Computed values

| Formula | Symmetry | System | Functional | Result |
|---|---|---|---|---|
| RbAs | P2_12_12_1, no. 19 | - | r²SCAN | Kurtz–Perry effective second-harmonic generation coefficient d_KP 4.09 pm/V; maximum second-order NLO coefficient d for co-polarized fundamental and SH waves 5.59 pm/V; nonlinear optical Miller delta δ_M 0.026 pm/V |
| SnAuAs | C2, no. 5 | electrons | HSE06 + SOC | thermopower S with 1e+18 carriers/cm³ at 900 K -38 μV K⁻¹; thermopower S with 1e+19 carriers/cm³ at 900 K -91 μV K⁻¹; thermopower S with 1e+20 carriers/cm³ at 900 K -231 μV K⁻¹; thermopower S with 1e+21 carriers/cm³ at 900 K -106 μV K⁻¹ |